| Formula | Symmetry | System | Functional | Remark | 600 K Seebeck coefficient when doped to 1e+21 carriers per cubic centimeter [μV/K] |
|---|---|---|---|---|---|
| ordered InSe$_{0.75}$S$_{0.25}$ | P6$_3$mc, no. 186 | holes | r²SCAN+SOC | The undoped crystal's own electrons and holes change the coefficient by 10 μV/K or more up to 10¹⁸ per cm³ at 900 K, and the second set's often at heavier doping and lower temperature too. Those values hang on the gap, and on giving electrons and holes the same relaxation time. r2SCAN usually makes a gap too narrow. HSE06 gives these bands a gap of 1.25 eV | 33 |